Task: estimate the rev-vdW-DF2//r2SCAN+rVV10 result for the reaction Ga* + F* + CH3OH(g) → Ga(OCH3)* + HF(g) at the added Ga atom (originally bonded to 6 F) on GaF3(01-12) with one added GaF3 unit (2.01 nm² cell) (remark: not checked against measurements; a state may be metastable).
Answer: ΔE_rxn for the ligand-uptake step -0.42 eV

Task: estimate the PBEsol ΔSCF on r2SCAN+rVV10 geometries result for a Si atom (bonded to 2 H and 2 N, and to O of the surface) of intact adsorbed SiH2(NEt2)2 on amorphous InGaZnO₄ with a surface OH density of 6.9 nm⁻² (coverage 0.43 × 10¹⁴ cm⁻²) (remark: its lab check passed, but had no case like this; one small patch, and a learned potential made the glass; the surface is metastable, as it has a lower form; at best metastable, as a reacted form is lower; a bond of the surface opens).
Answer: Si 2p3/2 binding energy (referenced to the vacuum level of the adsorbate-free surface, calibrated to one measured line) 105.20 eV

Task: estimate the ωB97M(2) with measured sublimation enthalpies result for the overall reaction Mo(C₆H₆)₂(g) + 3N₂H₄(g) = Mo(s) + C₆H₆(g) + 6HCN(g) + 6H₂(g) (remark: the same calculation in ωB97M-V missed its lab check).
Answer: ΔH(298 K) of reaction 3.31 eV

Task: estimate the r2SCAN result for a H–O defect pair (Hᵢ–Oᵢ) in beta-Ga₂O₃ (C2/m) (M_tot = 1 μ_B at q = 0, M_tot = 0 μ_B at q = -1, metastable state at q = -1) (remark: one charge is never the lowest (negative U); the carrier changes its orbital on the way; such barriers missed their lab check, and real ones can be far lower).
Answer: classical electron trapping barrier from configuration-coordinate potential energy curves, defect charge 0 before capture 0.05 eV and Eb (Marcus), electron capture, q = 0 0.01 eV

Q: What does HSE06 give for a nitrogen dangling bond with two Si neighbours and one Ga neighbour plus an added F atom, near the interface of Si₃N₄ grown on the polar faces of GaN (amorphous Si₃N₄ on GaN(0001) (Ga face), interface no. 1, 1.4 Å from the interface into the Si₃N₄) (remark: one site in one model; the carrier is trapped on other atoms nearby; the site was built around H, so may be tight; a lower structure may be missing; not checked against measurements)?
A: The Eb(F) at constant q = 0 (vs. free F atom, Eb > 0 means bound) is 1.57 eV and the energy cost of removing the bound F as a free atom with the Fermi energy at the valence band edge Ev of GaN is 1.57 eV.

Q: What does r2SCAN+rVV10 give for the etch step (*CH2)2(*O)SiF + HF(g) + NH3(g) → (*CH2)(*O)SiF2 + *CH3 + NH3(g) (HF breaking the Si-C back bond, with NH3 as the proton's relay; CH2 in place of two of the site's O neighbours) on α-cristobalite SiO2(101) with 4.9 single silanols per nm² (1.63 nm² cell) (remark: the saddle covers only a later part of the step)?
A: The ZPE(TS) − ZPE(adsorbed state) is -0.09 eV and the zero-point contribution to the energy of the transition state above the separated reactants is 0.13 eV.

Task: estimate the harmonic transition-state theory on rev-vdW-DF2 result for the splitting of surface-bound SiClI into surface-bound SiI and one chlorine adatom on the molybdenum/silicon-terminated (110) face of tetragonal MoSi₂ (remark: this method missed its lab check on barriers).
Answer: log10(kf/s⁻¹) at 200 °C 7.8, log10(kf/s⁻¹) at 300 °C 8.6, log10(kf/s⁻¹) at 400 °C 9.2 and log10 of the reverse rate coefficient in s⁻¹ per surface site at 300 °C, for unit coverages of the reacting species 7.1

Task: estimate the HSE06 result for a Ga–H defect pair (Ga_Sb–Hᵢ) in Ga1 Sb1 (most stable geometry for each charge state) (remark: not checked against measurements).
Answer: minimum principal component of the elastic dipole tensor, charge state -1, Fermi level at the valence band maximum (positive for expansion) 0.4 eV, intermediate principal value of the force dipole tensor (elastic dipole, positive for dilation of the crystal) in the -1 charge state, EF at the valence band top 0.4 eV and largest principal value of the elastic dipole tensor in charge state -1 with the Fermi level at the VBM (positive for lattice expansion) 2.2 eV

Task: estimate the PBEsol result for Ti substituting for Ir at the Σ3 (112)[1-10] symmetric tilt grain boundary in CsCl-type IrAl (one solute atom per 0.88 nm²) (remark: not checked against measurements).
Answer: E_seg at the most stable segregation site, relative to a substitutional site in bulk IrAl (negative if bound) -0.52 eV

Task: estimate the r2SCAN result for Si substituting for Hf at the (110) twin boundary in monoclinic HfO2 (substituting on the most compressed Hf site, charge 0, one solute atom per 1.15 nm²) (remark: not checked against measurements).
Answer: segregation energy relative to a substitutional site in bulk HfO₂ (negative = favorable segregation) -1.20 eV

Q: What does HSE06 give for oxygen vacancy (V_O) close to the interface between amorphous HfO₂ and amorphous SiO₂ (distance from interface 1 into the amorphous SiO₂: 0.8 Å) (remark: one site in one model; a metastable level; a nearby site is lower; a lower state of another sort isn't counted; this method missed its lab check)?
A: The Fermi level above the amorphous HfO₂ VBM at which charge states +2 and +1 have equal formation energy is 2.48 eV.

Task: estimate the RPBE//rev-vdW-DF2 result for Si₂H₆(a) → SiH₃SiH₂(a) + H(a) on Si-terminated t-WSi₂(112) predosed to a coverage of 8.0 Cl atoms/nm² (supercell area of 1.24 nm²) (remark: the layer has a lower arrangement that the search missed; the saddle has no imaginary mode on a rigid slab; the surface itself rearranges; may include a further rebuilding of the surface; any barrier to entering the layer is left out).
Answer: ETS − E(gas-phase reactant) 1.74 eV

Task: estimate the TASK on r2SCAN geometries result for GaAlAs2 (P-4m2) with Se on 1.56% of the As sites (3.4×10²⁰ cm⁻³) (ordered alloy, periodic array of neutral dopants, at the undoped r2SCAN lattice, no spin-orbit coupling) (remark: the same calculation in HSE06 missed its lab check; the sampled k-points may miss some valleys).
Answer: electron optical effective mass (undoped host, same electron concentration, jellium background) 0.281 m_e and bare plasma frequency ωp of the dopant-free host with equally many electrons in jellium 1.30 eV

Q: What does PBEsol on HSE06 geometries give for a Cl substitutional on C neighboring a vanadium substitutional on Si in 4H-SiC (4H polytype, charge +1, spin 3/2, on the quasi-cubic site of C and the quasi-cubic site of Si, about Cs symmetry, nucleus: Si with 4 C at 1.88 to 1.90 Å, 5.62 Å from the atom with the most spin)?
A: The net spin within the atom's Voronoi cell is 0.019 electrons.

Task: estimate the transition-state theory with Eckart tunneling on PW6B95-D3(BJ)//ωB97X-D3(BJ) result for the gas-phase silylation Sc(Me-amd)Cp2 + SiH4 → Sc(SiH3)Cp2 + HMe-amd (HMe-amd: N,N'-dimethylacetamidine, Me-amd: N,N'-dimethylacetamidinate) (remark: not checked against measurements).
Answer: base-10 logarithm of the limiting high-pressure rate constant k∞ in cm³ molecule⁻¹ s⁻¹ at 100 °C -31.7, base-10 logarithm of the limiting high-pressure rate constant k∞ in cm³ molecule⁻¹ s⁻¹ at 200 °C -27.3, base-10 logarithm of the limiting high-pressure rate constant k∞ in cm³ molecule⁻¹ s⁻¹ at 300 °C -24.9 and base-10 logarithm of the limiting high-pressure rate constant k∞ in cm³ molecule⁻¹ s⁻¹ at 400 °C -23.2

Task: estimate the LAK on r2SCAN geometries result for an H atom (of a hydroxyl; nearest O at 0.983 and 2.01 Å; its O has Zn at 2.04 Å (which has 4 O), Zn at 2.08 Å (4 O), Zn at 2.15 Å (4 O)) at interstitial H (charge +1; as a hydroxyl; nearest metals Zn at 2.4 Å, Zn at 2.5 Å, Zn at 2.5 Å, Ga at 3.0 Å and Zn at 3.0 Å) in amorphous Ga-Zn mixed oxide with a molar Ga-to-Zn ratio of 1:1 (remark: such values missed their lab check, which had only other elements; a learned potential made the glass).
Answer: ²H QCC (C_Q) 0.246 MHz and EFG asymmetry parameter η 0.02

Task: estimate the CCSD(T) with measured sublimation enthalpies result for the reaction Ir(hfac)(CO)2(g) + 1/2 Si2H6(g) → Ir(s) + SiH3OC(CF3)(CHC(CF3)(O))(g) + 2 CO(g) (hfac: hexafluoroacetylacetonate).
Answer: ΔH(298 K) of reaction 0.32 eV

Q: What does r2SCAN+rVV10 give for the etch step (*N)(*O)2Si(NH2) + HF(g) → (*N)(*O)2SiF + NH3(g) (HF replacing NH2) on amorphous Si₂N₂O surface with 1.7 NH₂/nm², 3.4 OH/nm² and 3.4 NH/nm² (reacting Si: initial d(Si-O) = 1.63, 1.64 Å, d(Si-N) = 1.71, 1.72 Å, 1.71 Å bond broken, 1.18 nm² supercell) (remark: not checked against measurements; its edge-sharing tetrahedra may be unusually reactive; one patch of a glass that a learned potential made; one site of one small amorphous model; the surface is metastable, as it has a lower form)?
A: The net energy change from isolated reactants to isolated products is -0.92 eV, the energy change on forming the adsorbed products from the separated reactants is -1.46 eV and the energy required to desorb the volatile reaction product is 0.54 eV.

Q: What does r2SCAN+rVV10 give for a shorted capacitor of polar (Pca21) Hf0.5Zr0.5O2 (001) between Ti-ended TiN(111) electrodes (8 cation planes thick, ordered alloy, rock-salt TiN strained to fit the film, abrupt single-domain model, polarization counted from cubic fluorite, polarized from bottom to top, with one added H atom between cation planes 6 and 7 from the bottom, one per 79 Å², neutral cell, planes counted from the interface that the polarization points away from) (remark: not checked against measurements; the film became distorted at an interface)?
A: The polar cation–anion off-centring along the film normal in cation layer 2 is 0.25 angstrom, the polar cation–anion off-centring along the film normal in cation layer 3 is 0.26 angstrom, the polar cation–anion off-centring along the film normal in cation layer 4 is 0.27 angstrom, the polar cation–anion off-centring along the film normal in cation layer 5 is 0.27 angstrom, the polar cation–anion off-centring along the film normal in cation layer 6 is 0.27 angstrom and the polar cation–anion off-centring along the film normal in cation layer 7 is 0.20 angstrom.

Q: What does RPBE//r2SCAN+rVV10 give for a neutral Cd atom on Ga's site in clean GaSb(110) surface (1.58 nm² supercell) (remark: r2SCAN+rVV10 missed its lab check)?
A: The E_seg (layer 6 → top layer), negative if favorable is -0.29 eV, the 6th-to-2nd-layer segregation energy, negative when segregation is favoured is -0.25 eV, the energy change on moving the atom from the sixth layer to the third layer is 0.01 eV and the E_seg, 6th → 4th layer (negative if favorable) is -0.01 eV.

Q: What does LAK on r2SCAN geometries give for heavily doped GaP (F-43m) with 3.12% substitution of Ga by Cd ([Cd] = 7.7×10²⁰ cm⁻³) (regularly spaced neutral dopants, constrained to the pristine r2SCAN cell, no SO coupling) (remark: not checked against measurements)?
A: The Fermi level position below the valence band maximum is 0.185 eV and the Fermi level position below the conduction band minimum is 2.356 eV.

Q: What does r2SCAN give for a Zn atom (bonded to 4 O; 2.44 Å from the defect) at interstitial H (charge +1; as a hydroxyl; nearest metals Zn at 2.4 Å, Zn at 2.5 Å, Ga at 2.6 Å, Zn at 2.7 Å and Ga at 3.4 Å) in amorphous Ga-Zn oxide (Ga:Zn = 1:2) (remark: not checked against measurements; a learned potential made the glass; includes a lasting rearrangement of the glass; without the cell's charged background, about 0.2 eV higher per unit of positive charge; with the core hole its sign may differ)?
A: The initial-state Zn 1s core-level shift (CLS) from the mean Zn binding energy in the defect-free film is 0.03 eV and the initial-state Zn 1s core-level shift (CLS) from the same atom's binding energy in the pristine structure is 0.25 eV.

Q: What does r2SCAN give for a suspended (112̄0)-oriented film, 3.06 nm in thickness, of C1 W1 (P6̄m2) (21-atomic-layer film with current flowing along [0001] at 300 K) (remark: not checked against measurements; magnetic here, unlike the bulk, perhaps spuriously; functionals differ widely on its moments)?
A: The ballistic-limit G/W is 11.3 G₀/nm, the Sharvin conductance per unit cross section GSh/A is 0.286 ×10¹⁵ S/m², the bulk-normalized ballistic conductance per area is 1.29, the conductivity relative to bulk at the same constant relaxation time is 1.07 and the majority-spin ballistic conductance fraction G_maj/(G_maj + G_min) is 58 %.

Task: estimate the harmonic transition-state theory on optB88-vdW//rev-vdW-DF2 result for the reaction Si₃H₈* + F* → SiH₃SiH₂SiH₂* + HF* on Si-terminated NbSi₂(101̄2) precovered with 16.3 F per nm² (supercell area of 1.53 nm²) (remark: the same calculation in rev-vdW-DF2 missed its lab check on clean surfaces' barriers; the surface itself rearranges; the layer rearranges into a lower form than its reference; it may split as it lands; the layer rearranges into a higher form than its reference, and a lower one may exist; the layer has a lower arrangement that the search missed; may include a further rebuilding of the surface).
Answer: log10 of the site-normalized forward rate constant in s⁻¹ at unit coverages, 200 °C -9.7, log10 of the site-normalized forward rate constant in s⁻¹ at unit coverages, 300 °C -5.9 and log10 of the site-normalized forward rate constant in s⁻¹ at unit coverages, 400 °C -3.2

Q: What does r2SCAN+rVV10 give for the reaction Al(CH3)3(g) → Al(CH3)2* + CH3* (dissociative adsorption; the two halves go to the two atoms of one dimer) at whichever two nearby dimer atoms give the lowest path (bare Ge and bare Ge) on clean (001) surface of germanium with 2×1 periodicity (2.56 nm² supercell)?
A: The bond distance of the new Al-Ge bond in the product state is 2.44 angstrom and the bond distance of the new C-Ge bond in the product state is 1.97 angstrom.

Q: What does r2SCAN with half a core hole give for an O atom (neighbours In at 2.07 Å (which has 5 O), In at 2.09 Å (5 O), In at 2.12 Å (5 O)) in amorphous In-Zn mixed oxide with a molar In-to-Zn ratio of 5:1 (non-defective cell, melt-quench realization 7, spectrum broadened by 1 eV, photon energies calibrated using the experimental ZnO peak) (remark: not checked against measurements; a learned potential made the glass)?
A: The σ_peak (O K-edge absorption, 1st of 3 peaks) is 0.97 Mb, the maximum cross-section σ_max of O K-edge absorption peak 2 of 3 is 1.23 Mb and the O K-edge NEXAFS cross section at the 3rd of 3 maxima is 0.51 Mb.

Q: What does HISS give for a Re substitutional on In (ReIn) in bixbyite In₂O₃ (at the In site with 6 O neighbors (average distance 2.19 Å), spin moment 1 μB in the +3 charge state and 2 μB in the +2 charge state) (remark: the host also self-traps holes; such values missed their lab check)?
A: The vertical emission energy for radiative capture of a hole by the defect in charge state +2 is 0.75 eV and the vertical absorption energy for exciting a valence band electron to the defect at charge +3 is 3.02 eV.

Q: What does r2SCAN give for the 12 non-hydroxyl O atoms (those within 4 Å of the defect) at interstitial H (charge -1; as a hydroxyl; nearest metals Zn at 2.4 Å, Ga at 2.4 Å, Ga at 2.4 Å, Ga at 2.5 Å and Ga at 2.7 Å) in amorphous InGaZnO_x (In/Ga/Zn molar ratio 1/4/1) (remark: not checked against measurements; a learned potential made the glass; metals trap two of the electrons, and in HSE06 such forms are almost never as stable as charge +1; includes a lasting rearrangement of the glass; without the cell's charged background, about 0.2 eV higher per unit of positive charge)?
A: The average initial-state O 1s BE shift vs. the same atoms in the defect-free cell is -0.20 eV.

Task: estimate the r2SCAN+rVV10 result for a ferroelectric o-phase (Pca21) ZrO₂ (001) layer between two grounded W (110) contacts (8 cation planes thick, bcc W strained to fit the film, abrupt single-domain model, polarization counted from cubic fluorite, with 1/2 O removed and 1/2 F added for each outermost cation at its top interface, polarized away from the top interface, at the interface that the polarization points toward) (remark: not checked against measurements).
Answer: d_int (last cation plane of the film to first plane of the electrode) 2.55 angstrom, Δz_buckling (first electrode layer) 0.34 angstrom, net Bader charge on the half of the electrode adjacent to the interface 0.01 e/nm², average net Bader charge of the outermost O in the film -1.26 e and furthest extent of the film's oxygen beyond its last cation layer towards the electrode 0.92 angstrom

Task: estimate the transition-state theory with Eckart tunneling on PBE0-D3(BJ)//ωB97X-D3(BJ) result for the protonolysis reaction Ta(OH)₂Cl₃(g) + H₂O(g) → Ta(OH)₃Cl₂(g) + HCl(g) (remark: the same calculation in ωB97M-V missed its lab check on rates).
Answer: base-10 logarithm of the limiting high-pressure rate constant k∞ in cm³ molecule⁻¹ s⁻¹ at 100 °C -14.2, base-10 logarithm of the limiting high-pressure rate constant k∞ in cm³ molecule⁻¹ s⁻¹ at 200 °C -14.1, base-10 logarithm of the limiting high-pressure rate constant k∞ in cm³ molecule⁻¹ s⁻¹ at 300 °C -14.0 and base-10 logarithm of the limiting high-pressure rate constant k∞ in cm³ molecule⁻¹ s⁻¹ at 400 °C -13.8

Task: estimate the rev-vdW-DF2 result for the elementary step Zn(C₂H₅)(dmap)* → Zn(C₂H₅)* + dmap* over the Ni(111) slab (dmap: 1-dimethylamino-2-propoxide).
Answer: TS Zn···N distance (bond cleavage) 2.77 angstrom, imaginary frequency of the transition state (magnitude, rigid slab) 39 cm^-1, q_Bader(ads) at the TS -0.23 e and zero-point energy contribution to the forward activation barrier -0.02 eV

Q: What does HSE06 give for an N vacancy plus F close to the interface between SiO₂ and the (11̄00) face of GaN (z = 0.5 Å into GaN, with z = 0 at interface 1) (remark: one site in one model; the defect moves or rebonds away from this site; includes a wider rearrangement of the stack; not checked against measurements)?
A: The F passivation (binding) energy vs. interstitial F at 5.2 Å depth in GaN, EF − E_VBM = 0 in GaN, positive if bound is 3.49 eV and the binding energy of F (positive for bound) referenced to the F interstitial 5.2 Å deep in GaN, EF at midgap of GaN is 3.49 eV.